Simulation summary

Task: estimate the HSE06 result for a Cl-on-O substitution (Cl(O)) in hexagonal lanthana [P-3m1] (substitutional site 1a, first coordination shell 6 × La and 6 × O, average site-to-neighbour distance 2.94 Å) (remark: a further charge may be stable; this method missed its lab check).
Answer: lowest value of q among the stable charge states 0.00 e

Q: What does optB88-vdW on rev-vdW-DF2 geometries give for an ordered monolayer of the thiol C4H10S (R-SH → RS* + ½ H2, R = butyl) on pristine Ru(0001) (coverage 3.97 molecules nm⁻², 1 per surface cell) (remark: this kind of calculation missed its lab check; such changes were mostly too negative; noisy by about 0.05 eV)?
A: The work function change upon coating is -1.49 eV.

Q: What does a collision-limit estimate on ωB97M-V//PBE0-D3(BJ) give for the gas-phase reaction AlH3(OH2) → AlH3 + H2O (remark: not checked against measurements)?
A: The upper limit of log10 k∞ (k∞ in s⁻¹) at 200 °C is 7.6, the upper limit of log10 k∞ (k∞ in s⁻¹) at 300 °C is 9.0 and the upper limit of log10 k∞ (k∞ in s⁻¹) at 400 °C is 10.0.

Task: estimate the r²SCAN result for Al migration by the vacancy mechanism in Ta [Im-3m] (on Ta's site, paired with a vacancy of Ta).
Answer: Bader atomic charge of aluminum in the transition-state configuration 0.09 e, magnetic moment of Al at the transition state 0.0 μB, V_rel (saddle point) -8.6 Å3 and minimum Al-Ta distance at the transition state 2.78 Å